Formula, Space group, Case, Functional, Result, expt.
hafnium zirconium nitride HfZr4N6, C2/m, -, DFT (r2SCAN), density 7.40 g/cm³; energy above competing phases 28 meV/atom; cohesive energy 7.11 eV/atom; states at Fermi level 0.24 per eV per atom, -
lithium lanthanum palladium boride LiLaPd6B, P4/nmm, (201) surface, DFT (r2SCAN), work function 3.93 eV, -
Bi2Se, P-3m1, -, r²SCAN+rVV10, net magnetic moment 0.00 μB/atom, -
TiS (titanium monosulfide), P-6m2, -, DFT (r2SCAN), density 4.47 g/cm³; energy above competing phases -124 meV/atom; cohesive energy 5.47 eV/atom; states at Fermi level 0.15 per eV per atom, "TiS (rhombohedral, high temperature form): density 4.5 g/cm³"
LiB3N, P-3m1, "neutral nitrogen-site vacancy (VN), N-rich", DFT (r2SCAN), formation energy 4.85 eV, -
BeSi4O9, Ccc2, -, DFT (r2SCAN), density 2.53 g/cm³; cohesive energy 6.39 eV/atom, -
TlAlO3, Pnma, -, r²SCAN+rVV10, shear modulus 107 GPa; Young's modulus 273 GPa, -
Ba3GeO, Cmcm, -, DFT-PBEsol, shear modulus 17 GPa; Young's modulus 43 GPa, -